{"compound": "BaSiO2(CN2)", "space_group": "Cm", "method": "PBE0", "atomic volume [Å³/atom]": 18.2}
{"compound": "LiAlW2Si3N8", "space_group": "Pmma", "method": "DFT-r2SCAN", "atomic volume [Å³/atom]": 10.5}
{"compound": "CuLiGe2Te3", "space_group": "Cm, no. 8", "method": "HSEsol", "atomic volume [Å³/atom]": 23.6}
{"compound": "TiZrMnK6O4F8", "space_group": "C2/m, no. 12", "method": "r²SCAN+rVV10", "atomic volume [Å³/atom]": 15.3}
{"compound": "Sr2LiGe3", "space_group": "Fddd, no. 70", "method": "r²SCAN+rVV10", "atomic volume [Å³/atom]": 24.6}
{"compound": "MgSi4C4", "space_group": "P6_3/mmc, no. 194", "method": "DFT-HSE06", "atomic volume [Å³/atom]": 10.8}
{"compound": "Ru2SiS4", "space_group": "Fd-3m", "method": "DFT-r2SCAN", "atomic volume [Å³/atom]": 16.9}
{"compound": "V3Fe2LiO8", "space_group": "P4_332, no. 212", "method": "r²SCAN+U", "atomic volume [Å³/atom]": 10.3}
{"compound": "Ag2NOF7", "space_group": "P2_1, no. 4", "method": "r²SCAN+rVV10", "atomic volume [Å³/atom]": 13.2}
{"compound": "Mg2KSbP", "space_group": "P4/nmm, no. 129", "method": "rev-vdW-DF2", "atomic volume [Å³/atom]": 25.4}
{"compound": "InRbSb4", "space_group": "C2, no. 5", "method": "r²SCAN+rVV10", "atomic volume [Å³/atom]": 38.0}
{"compound": "Zn4PtNi3", "space_group": "P4/mmm, no. 123", "method": "DFT-r2SCAN", "atomic volume [Å³/atom]": 12.2}